| Compound | Symmetry | Case | Functional | E_vac − E_CBM [eV] | experiment |
|---|---|---|---|---|---|
| (110)-oriented ordered Mg0.75Zn0.25S surface | #123 | 5.1 Å thin film | LDA | 3.72 | - |
| Si2CO2 | - | two-dimensional structure | PBEsol | 4.52 | - |
| BiSbTe3 | #12 | two-dimensional structure, 2 ML | HSE06@PBE | 4.17 | - |
| (001)-oriented B1 cesium iodide surface | - | 15.6 Å thin film | LDA | 1.78 | CsI (Pm-3m): electron affinity 0.1 eV |
| Cd2SnO4 | - | (010) film, about 10 Å thick, with Ge for the outermost Cd | AM05 | 4.46 | - |
| yttrium tantalate (YTaO4) | #4 | (100) surface, 10.3 Å thin film | RPBE | 3.31 | - |
| (110)-oriented B2 cesium chloride surface | - | 5.6 Å thin film | HSE06 | 0.98 | - |
| GeC | P-6m2 | sheet, 1 layer | LDA | 3.06 | - |